DFT results

formula & system & functional & Wiberg bond order from Fe to the ligand's O on N & smallest Fe–O(water) Wiberg bond index (WBI) & largest Fe–O(water) Wiberg bond index \\
\hline
aqueous [Fe(NH2OH)(H2O)5]²⁺ & octahedral, quintet, ligand bound by 1 O on N, protonated at amine N; ligand, in any protonation state: hydroxylamine & ωB97M-V/SMD//B3LYP-D4 with no outer waters & 0.28 & 0.14 & 0.15 \\